Computed values

crystal	space group	system	functional	remark	total magnetic moment per atom [μ_B/atom]
MnS (manganese sulfide)	R-3m	+3.6% biaxial strain in the (0001) plane, other dimensions held	DFT (PBEsol)	-	0.00
Fe3TlTe3 (iron thallium telluride)	P63/m	+1.6% uniaxial strain along [0001]	DFT (PBE)	-	0.89
VPtTe4 (vanadium platinum telluride)	P2/m	+1.5% uniaxial strain along [001], other dimensions held	PBE+D3(BJ)	-	0.27
NiGa2S4 (nickel gallium sulfide)	C2/m	+1% uniaxial strain along [010]	rev-vdW-DF2	-	0.00
VSnAs2Cl2	P2/m	at 1.5 GPa	rVV10	-	0.14
LiNbO3-type manganese titanate	-	+3% biaxial strain in the (0001) plane	DFT (PBE)	-	0.00
Cr3CoS4Br4	-	two-dimensional (2D) nanosheet, +1.2% uniaxial strain along a shortest lattice vector	DFT (PBEsol)	-	0.75
Co3PbN (cobalt lead nitride)	Pm-3m	-	revPBE	-	0.75
LaCoPtSi2 (lanthanum cobalt platinum silicide)	I-4m2	-	DFT (PBEsol)	-	0.20
WVS2Se2	P3m1	+1% biaxial strain in the (0001) plane	PBE+D3(BJ)	-	0.14
FeCl3	-	sheet	revPBE	not the ground state	1.25
intermetallic RuCo2Ni	Pmm2	-	DFT (PBE)	-	0.95